Rh3Te8 (R-3), point defect P_{Te} (4-fold site), 1 in 24; vdW-DF-cx; D(E) averaged from about 0.4 eV below to about 0.4 eV above EF 0.316 states/eV per atom
TaNi (P63/mmc); r²SCAN+rVV10; D(E) averaged from about 0.4 eV below to about 0.4 eV above EF 1.029 states/eV per atom
BaSn2Te3(110) surface (Pmc21), 8.2 Å film; HSE06; IP 4.65 eV
Cl2KTl(11-20) surface (R3m), 4.3 Å film; mBEEF; IP 5.99 eV
SnTe8Zr3 (P63mc), point defect Ar_{i}^0, 24-atom cell, from the pure elements; LAK (remark: doubtful: it includes the strain energy of another functional's geometry); formation enthalpy 1.96 eV
orthorhombic ClO4Tl(001) surface, 11.2 Å film; PBEsol; calculated smallest direct gap 4.794 eV
I2PdTe, two-dimensional (2D) nanosheet; vdW-DF3-opt1; electron affinity (EA) 5.49 eV
rhombohedral perovskite AlBiO3, point defect Ga_{Bi}, 1 in 8; r2SCAN; calculated largest Eg near the Fermi energy 3.402 eV; calculated HOMO-LUMO gap 3.402 eV